CaY2ZrO6 (R3) was studied in GAM, where its volume per atom equals 14.5 Å^3/atom.